InN4Sc3 (R-3m), (11-20)-oriented surface, 6.4 Å thick layer | DFT (PBEsol) | mean NN distance 2.084 Å | extent of the slab's atomic coordinates along the surface normal 4.809 Å | closest atom–atom distance 2.044 Å
CdI2-type Se2Sn, free-standing 2D crystal, layer count 2 | HSE06@PBE | ionization energy 6.38 eV
alpha-O3Ti2, (0001)-oriented surface, 7.0 Å thick layer | DFT (LDA) (remark: doubtful: it includes the strain energy of another functional's geometry) | specific surface energy 2.08 J/m²
CrSb2 (Pnnm) | DFT (PBEsol) (remark: not the ground state; doubtful: it relaxed to a cell whose proportions differ from the given one's by over 8%) | E_form 0.11 eV atom⁻¹
Fe4Ni (I4/m), (1 1 0)-oriented surface, 8.8 Å thick layer | DFT (PBEsol) | mean NN distance 2.402 Å | extent of the slab's atomic coordinates along the surface normal 7.812 Å | closest atom–atom distance 2.384 Å
SSeSn (P3m1), F_i (q = 0), 24-atom supercell, referenced to the pure elements | r²SCAN+D3(BJ) (remark: doubtful: it includes the strain energy of another functional's geometry) | defect formation enthalpy ΔHf -1.19 eV
ReO3-type O3W, V_O (q = 0), W-rich limit, 32-atom supercell | DFT (PBE) | defect formation enthalpy ΔHf 0.51 eV
HfSi2Zr (P2_1/m), (0 1 0)-oriented surface, 3.8 Å thick layer | DFT (PBE) | specific surface energy 1.89 J/m²
ilmenite NiO3Ti, (0001)-oriented surface, 4.5 Å thick layer | DFT (PBEsol) (remark: not the ground state) | largest atomic spin magnetic moment 1.467 μ_B
CdS2Zn (P3m1) | WC | E_form -0.71 eV atom⁻¹
SnGeSi8C10 (P1) | GFN1-xTB (tight binding) | bulk modulus 195 GPa
C3Hf4N (R-3m) | DFT (r2SCAN) (remark: doubtful: it includes the strain energy of another functional's geometry) | E_form -1.38 eV atom⁻¹